Sn on Ti's site in TiSi2 in Fddd (with a the shortest axis and c the longest) was studied in PBEsol + defect scattering theory (remark: not checked against measurements), where its direction-averaged residual resistivity per atomic percent in the dilute limit equals 37.0 μΩ cm per at.%.